Computed values

InPbClI2, Te substituting for I in a sheet, 25% Te
functional: HSE06 hybrid DFT
remark: doubtful
work function: 4.78 eV

CaScCuS<sub>3</sub> (Cmcm, orthorhombic), Pb-for-Sc substitution, substituted fraction x = 1/6
functional: DFT (PBEsol)
theoretical widest band gap in the vicinity of the Fermi level: 0.958 eV
theoretical energy separation between the highest filled and lowest empty states: 0.000 eV

Hf<sub>2</sub>Pd<sub>9</sub>Sn (P4/mmm, tetragonal), Zr-for-Hf substitution, substituted fraction x = 1/4
functional: TASK
density of states within about 0.4 eV of the Fermi energy: 0.155 states/eV per atom

(010) V<sub>2</sub>Se<sub>3</sub> surface (Cm, monoclinic), 10.3 Å thick
functional: DFT (PBEsol)
specific surface energy: 0.38 J m-2

TiTaSn (I4/mmm, tetragonal)
functional: HSE06 hybrid DFT
theoretical bandgap: 0.00 eV

(11-20) PdSn surface (P6<sub>3</sub>/mmc, hexagonal), 4.1 Å thick
functional: EV93
work function: 4.16 eV

BaTiPt (P4/nmm, tetragonal)
functional: HSE06 hybrid DFT
density of states within about 0.2 eV of the Fermi energy: 0.990 states/eV per atom

Ga5Al7 (C2/m), (100) surface, 6.6 Å film
functional: HSE06 hybrid DFT
work function: 4.30 eV

TiCo<sub>2</sub>Al, thin (100)-oriented layer, ca. 9 Å thick, in the ordered crystal's own setting, outermost Al sites occupied by Mg
functional: vdW-DF-C09
remark: doubtful: the cells may be in different spin or electronic states, so their differences needn't come from the stated change
magnetic moment: 0.14 μ_B/atom

KLaFe2O6 (P4/mmm), Mn substituting for Fe, 1 in 8
functional: HSE06 hybrid DFT
remark: doubtful: it includes the strain energy of another functional's geometry
substitutional energy: -1.14 eV

CrGaF<sub>4</sub> (C2/c, monoclinic), Pb-for-Ga substitution, substituted fraction x = 1/6
functional: DFT (PBEsol)
total magnetic moment per cell: 19 μB
maximum spin magnetic moment on a single atom: 2.650 μB

SrScCuSSe<sub>2</sub> (Cmcm, orthorhombic)
functional: r2SCAN meta-GGA
volume: 21.7 Å³/atom

Ca2MnPd3As4 (P-4m2)
functional: DFT (PBEsol)
density of states within about 0.4 eV of the Fermi energy: 0.430 states/eV per atom
degree of spin polarisation around E<sub>F</sub>: 2.67 %
maximum spin magnetic moment on a single atom: 3.400 μB

DyHg (Pm-3m), (110) surface, 5.2 Å film
functional: DFT (PBEsol)
⟨d<sub>NN</sub>⟩: 3.097 Å
separation of the film's two opposite outermost atomic planes: 2.672 Å
shortest interatomic distance: 3.097 Å

Ti6CoCu5 (Cmm2), (010) surface, 19.4 Å film
functional: r²SCAN+rVV10
density of states within about 0.2 eV of the Fermi energy: 0.657 states/eV per atom

(10-10) Hf<sub>3</sub>Co<sub>2</sub>Au<sub>3</sub> surface (P-62m, hexagonal), 18.0 Å thick
functional: HSE06 hybrid DFT
work function: 3.83 eV

(010) V<sub>4</sub>Ni<sub>2</sub>P<sub>3</sub> surface (Amm2, orthorhombic), 20.9 Å thick
functional: HSE06 hybrid DFT
remark: doubtful: it includes the strain energy of another functional's geometry
specific surface energy: 2.15 J m-2

Sc<sub>4</sub>CoRh<sub>5</sub>Sn<sub>4</sub> (Pm, monoclinic)
functional: r2SCAN meta-GGA
mean interatomic distance between rhodium and its 11 nearest neighbouring atoms: 2.853 Å
mean interatomic distance between cobalt and its 11 nearest neighbouring atoms: 2.800 Å

(10-11) SnSb<sub>3</sub> surface (R-3m, rhombohedral), 12.3 Å thick
functional: HSE06 hybrid DFT
remark: doubtful
density of states within about 0.2 eV of the Fermi energy: 0.287 states/eV per atom

(101) FeAuZn surface (P4/nmm, tetragonal), 11.3 Å thick
functional: HSE12s
remark: doubtful
degree of spin polarisation around E<sub>F</sub>: -13.94 %

(010) Y<sub>2</sub>PdGe surface (Amm2, orthorhombic), 7.7 Å thick
functional: r2SCAN meta-GGA
work function: 3.35 eV

BeZn<sub>2</sub>Te<sub>3</sub>, thin (100)-oriented layer, ~8 Å thick ({110} of the parent cubic lattice), outermost Te replaced by S
functional: PBEsol+D3
EA: 4.05 eV

cubic Laves phase YbCo<sub>2</sub>, Mn-for-Co substitution, substituted fraction x = 1/16
functional: DFT (PBEsol)
unit cell dimension a: 7.022 Å
mean dopant-site bond length (CN = 6): 2.498 Å
change in cell volume per atom: 0.734 %

Cu<sub>3</sub>Nb<sub>2</sub>O<sub>8</sub> (P-1, triclinic), Be-for-Cu substitution (site 1 of 2), substituted fraction x = 1/6
functional: r2SCAN meta-GGA
remark: not the ground state
unit cell dimension a: 5.145 Å
lattice constant b: 5.420 Å
c-axis length: 5.991 Å
mean dopant-site bond length (CN = 4): 1.744 Å
change in cell volume per atom: -2.485 %